Simulation summary

We ran BLYP on stannite Cu2HgSe4Sn in I-42m, tetragonal (remark: doubtful: it includes the strain energy of another functional's geometry) and found that its formation energy is -0.23 eV per atom. When PbSnTe2 in R-3m, rhombohedral is calculated with LDA, the formation energy is -0.31 eV per atom. We ran r2SCAN+rVV10 on SSe2TeZn4 in Pmm2, orthorhombic (remark: doubtful: it includes the strain energy of another functional's geometry) and found that its formation energy is -0.77 eV per atom. When MgMn6Se5Te2 in R3m is calculated with r2SCAN (remark: not the ground state), the formation energy is -0.85 eV per atom. We ran LDA on CsTaOCl4 in C2 (remark: doubtful: it includes the strain energy of another functional's geometry) and found that its formation energy is -2.09 eV per atom. We ran HSE06 on HfPtZn4 in P6/mmm (remark: doubtful: it includes the strain energy of another functional's geometry) and found that its formation energy is -0.42 eV per atom. When Be4Se5Zn in R3m, rhombohedral is calculated with PBEsol, the formation energy is -0.75 eV per atom. When CaCoCu2 in R3m is calculated with PET-OMat-S (machine-learned potential), the formation energy is 0.09 eV per atom. When NScZnZr2 in P4/mmm, tetragonal is calculated with RPA@r2SCAN, the formation energy is -0.90 eV per atom. When In2AlGaTe2Se2 in P1 is calculated with r2SCAN, the formation energy is -0.54 eV per atom. We ran rVV10 on AlIn2La in P4/mmm, tetragonal and found that its formation energy is -0.37 eV per atom. When BeCd3N2O in P4/mmm, tetragonal is calculated with SevenNet-0 (machine-learned potential), the formation energy is -0.23 eV per atom. We ran PBEsol on Fe2Pt in Cmmm, orthorhombic and found that its formation energy is -0.08 eV per atom. We ran r2SCAN+D3(BJ) on ordered In0.8Al0.2Sb in I-4, tetragonal and found that its formation energy is -0.21 eV per atom. When IrLiS2 in P3m1, trigonal is calculated with HSE06, the formation energy is -0.86 eV per atom. When ordered Al0.5Ga0.5Se in Cm, monoclinic is calculated with HSE06+D3(BJ), the formation energy is -0.72 eV per atom. When MoSnTi2 in Cmcm, orthorhombic is calculated with AM05 (remark: doubtful: it includes the strain energy of another functional's geometry), the formation energy is -0.37 eV per atom. We ran MS-PBEl on La2O6VZn in R-3, rhombohedral (remark: doubtful: it includes the strain energy of another functional's geometry) and found that its formation energy is -2.74 eV per atom. We ran AM05 on Ga2InSb3 in C2221, orthorhombic (remark: doubtful: it includes the strain energy of another functional's geometry) and found that its formation energy is -0.13 eV per atom. When Y2RhGe in Amm2 is calculated with r2SCAN, the formation energy is -0.94 eV per atom. We ran LDA on Cu2HgSeSiTe3 in Cm, monoclinic (remark: doubtful: it includes the strain energy of another functional's geometry) and found that its formation energy is -0.11 eV per atom. We ran PBEsol on SrZn2TeO6 in R-3 and found that its formation energy is -1.71 eV per atom. We ran optB86b-vdW on TaAgAl in P4/nmm and found that its formation energy is -0.06 eV per atom. When Ba3Sr3Zn2 in Immm is calculated with r2SCAN, the formation energy is -0.09 eV per atom.